DFT results

At the r2SCAN+rVV10 level, Sn2Te5 (space group C2/m) shows an average net Bader charge per Sn atom of 0.60 e and an average net Bader charge per Te atom of -0.24 e.
At the DFT-r2SCAN level, Ta4W5 (space group P-3m1) shows an average net Bader charge per Ta atom of 0.70 e and an average net Bader charge per W atom of -0.56 e.
At the DFT-r2SCAN level, Ni5Pt6Ge (space group Immm) shows an average net Bader charge per Ni atom of 0.43 e, an average net Bader charge per Pt atom of -0.48 e and an average net Bader charge per Ge atom of 0.73 e.
At the DFT-r2SCAN level, Au2La7Ru2 (space group Imm2, no. 44) shows an average net Bader charge per La atom of 1.02 e, an average net Bader charge per Ru atom of -1.94 e and an average net Bader charge per Au atom of -1.62 e.
At the r2SCAN+U level, F11OV4 (space group C2, no. 5) shows an average net Bader charge per V atom of 2.20 e, an average net Bader charge per O atom of -0.91 e and an average net Bader charge per F atom of -0.72 e.
According to DFT-r2SCAN, Mo2TiV5 (space group I4/mmm, no. 139) has an average net Bader charge per Ti atom of 0.91 e, an average net Bader charge per V atom of 0.24 e and an average net Bader charge per Mo atom of -1.07 e.
According to DFT-r2SCAN, Y2Co2Cu (space group C2/c) has an average net Bader charge per Y atom of 1.49 e, an average net Bader charge per Co atom of -1.04 e and an average net Bader charge per Cu atom of -0.89 e.
According to DFT-r2SCAN, Ag2SnZn (space group P4/mmm, no. 123) has an average net Bader charge per Ag atom of -0.18 e, an average net Bader charge per Zn atom of 0.29 e and an average net Bader charge per Sn atom of 0.06 e.
According to DFT-r2SCAN, BiO3Zn (space group P-1, no. 2) has an average net Bader charge per Bi atom of 2.23 e, an average net Bader charge per Zn atom of 1.36 e and an average net Bader charge per O atom of -1.20 e.
According to DFT-r2SCAN, Rh4Sc3Ta (space group P4/mmm, no. 123) has an average net Bader charge per Sc atom of 1.57 e, an average net Bader charge per Ta atom of 1.31 e and an average net Bader charge per Rh atom of -1.50 e.
According to r2SCAN+rVV10, C14H16BrNO4 (space group P2_1, no. 4) has an average net Bader charge per C atom of 0.35 e, an average net Bader charge per H atom of 0.08 e, an average net Bader charge per O atom of -1.20 e, an average net Bader charge per N atom of -1.37 e and an average net Bader charge per Br atom of -0.09 e.
According to DFT-r2SCAN, ordered ZnSe0.8S0.2 (space group R3m, no. 160) has an average net Bader charge per Zn atom of 0.86 e, an average net Bader charge per Se atom of -0.83 e and an average net Bader charge per S atom of -0.96 e.
At the DFT-r2SCAN level, B20Ni21Sn (space group Pm-3m, no. 221) shows an average net Bader charge per Ni atom of 0.23 e, an average net Bader charge per Sn atom of 0.44 e and an average net Bader charge per B atom of -0.27 e.
According to r2SCAN+rVV10, Hg2GeS4 (space group I-42m) has an average net Bader charge per Hg atom of 0.60 e, an average net Bader charge per Ge atom of 1.42 e and an average net Bader charge per S atom of -0.66 e.
According to DFT-r2SCAN, Ba2Pd6GeB (space group R-3m) has an average net Bader charge per Ba atom of 1.27 e, an average net Bader charge per Pd atom of -0.42 e, an average net Bader charge per Ge atom of -0.09 e and an average net Bader charge per B atom of 0.05 e.
According to DFT-r2SCAN, La2InGa4Al3 (space group P-4m2) has an average net Bader charge per La atom of 1.44 e, an average net Bader charge per In atom of -0.17 e, an average net Bader charge per Ga atom of -1.37 e and an average net Bader charge per Al atom of 0.93 e.
According to r2SCAN+U, Li2CrO2 (space group Immm) has an average net Bader charge per Li atom of 0.88 e, an average net Bader charge per Cr atom of 1.30 e and an average net Bader charge per O atom of -1.53 e.
At the DFT-r2SCAN level, Ca2InN (space group R-3m, no. 166) shows an average net Bader charge per Ca atom of 1.36 e, an average net Bader charge per In atom of -0.70 e and an average net Bader charge per N atom of -2.02 e.
According to DFT-r2SCAN, Ag2BaP2 (space group I4/mmm, no. 139) has an average net Bader charge per Ba atom of 1.33 e, an average net Bader charge per Ag atom of 0.06 e and an average net Bader charge per P atom of -0.73 e.
At the DFT-r2SCAN level, CuLa2Rh4Sn3 (space group P-4m2, no. 115) shows an average net Bader charge per La atom of 1.61 e, an average net Bader charge per Rh atom of -0.94 e, an average net Bader charge per Cu atom of -0.07 e and an average net Bader charge per Sn atom of 0.20 e.
At the DFT-r2SCAN level, Au7Zn5 (space group C2/m, no. 12) shows an average net Bader charge per Au atom of -0.42 e and an average net Bader charge per Zn atom of 0.59 e.
At the DFT-r2SCAN level, Al4Ge2RuY2 (space group I4/mmm, no. 139) shows an average net Bader charge per Y atom of 1.57 e, an average net Bader charge per Ru atom of -4.93 e, an average net Bader charge per Al atom of 1.50 e and an average net Bader charge per Ge atom of -2.12 e.
At the DFT-r2SCAN level, InNbS2 (space group P6_3/mmc, no. 194) shows an average net Bader charge per In atom of 0.51 e, an average net Bader charge per Nb atom of 1.58 e and an average net Bader charge per S atom of -1.04 e.
At the DFT-r2SCAN level, V7S8 (space group C2) shows an average net Bader charge per V atom of 1.37 e and an average net Bader charge per S atom of -1.20 e.